Simulation summary

Compound; System; Theory; Remark; E_surf with the bulk solid and H2 molecules as reference states [J m-2]
zinc-blende Si0.5Ge0.5; (110) surface plane, hydrogen-terminated film, 21.8 Å thick; PBEsol; doubtful: it includes the strain energy of another functional's geometry; 0.313
cubic diamond (C); (110) surface plane, hydrogen-terminated film, 6.3 Å thick; PBEsol; -; -0.818